{"compound": "adsorbed Al monomer on compressively strained Mo(110) (1.5%, biaxial)", "method": "r²SCAN+rVV10", "nearest-neighbor Mo distance at the saddle point of the minimum-barrier hop [angstrom]": 2.54, "adatom height at the transition state of the easiest hop, relative to the clean surface's outermost atom [angstrom]": 2.06, "Bader charge at the transition state of the lowest-barrier hop [e]": 0.60, "magnitude of the adatom's Hirshfeld spin moment at the transition state of the lowest-barrier hop [μ_B]": 0.00}